DFT results

formula	space group	system	method	result
HfTiSbP	P6̄m2	P3m1-ordered, unlike-pair fraction 5%	PBE	energy of formation -0.95 eV/atom
Pd₄Au₃Ag₂Cd₃	P3̄m1	-	PBEsol	calculated band gap 0.00 eV
SrCuP	P6₃/mmc	-	PBEsol	volume 20.0 Å³/atom
Na₂Mg₂CS	P4mm	-0.75% biaxial strain parallel to (001)	r2SCAN	mean electron mass 0.21 m_e